{"compound": "amorphous In-Ga-O with In:Ga = 2:1", "system": "In atom (neighbours O at 2.10, 2.10, 2.12, 2.24 and 2.26 Å; nearest metal Ga at 3.18 Å; 2.59 Å from the defect) at interstitial H (charge +1; as a hydroxyl; nearest metals In at 2.6 Å, In at 2.6 Å, In at 2.8 Å, Ga at 2.8 Å and Ga at 3.0 Å)", "method": "HSE06 on r2SCAN geometries", "remark": "such values missed their lab check, which had only other elements; a learned potential made the glass", "quadrupole coupling C_Q of ¹¹⁵In [MHz]": -230, "field-gradient asymmetry η": 0.22}